{"formula": "a-In-Zn-O (cation ratio In:Zn = 1:5)", "case": "O atom (bonded to 4 Zn at 1.91 to 2.11 Å), no defects, quench #4", "xc": "r2SCAN", "remark": "such values missed their lab check; a learned potential made the glass", "quadrupole coupling C_Q of ¹⁷O [MHz]": 3.78, "field-gradient asymmetry η": 0.03}
{"formula": "amorphous Ga-Zn oxide (Ga:Zn = 1:2)", "case": "O atom (bonded to 2 Ga and 2 Zn; 3.12 Å from the defect) at an O vacancy with one H 2.6 Å away (charge -1; as H on metal; the missing O was bonded to 4 Zn; the metals nearest to the vacant site are Zn at 1.5 Å, Zn at 1.6 Å, Zn at 1.8 Å, Zn at 2.1 Å and Zn at 3.5 Å)", "xc": "HSE06 on r2SCAN geometries", "remark": "such values missed their lab check; a learned potential made the glass; metals trap two of the electrons, and in HSE06 such forms are almost never as stable as charge +1", "quadrupole coupling C_Q of ¹⁷O [MHz]": 2.33}
{"formula": "a-In-Ga-O (cation ratio In:Ga = 1:2)", "case": "O atom (bonded to 3 Ga; 3.06 Å from the defect) at interstitial H (charge -1; as a hydroxyl; nearest metals Ga at 2.4 Å, Ga at 2.5 Å, Ga at 2.5 Å, In at 2.9 Å and Ga at 3.2 Å)", "xc": "r2SCAN", "remark": "such values missed their lab check; a learned potential made the glass; metals trap two of the electrons, and in HSE06 such forms are almost never as stable as charge +1", "quadrupole coupling C_Q of ¹⁷O [MHz]": 5.46, "field-gradient asymmetry η": 0.66}
{"formula": "a-In–Ga–Zn–O with cation ratio In:Ga:Zn = 1:4:1", "case": "O atom (bonded to 3 Ga; 2.66 Å from the defect) at interstitial H (charge -1; as H on metal; nearest metals In at 1.8 Å, Ga at 2.2 Å, Ga at 2.5 Å, Ga at 2.7 Å and In at 2.8 Å)", "xc": "r2SCAN", "remark": "such values missed their lab check; a learned potential made the glass; usually not the lowest form at this charge; includes a lasting rearrangement of the glass", "quadrupole coupling C_Q of ¹⁷O [MHz]": 5.12, "field-gradient asymmetry η": 0.37}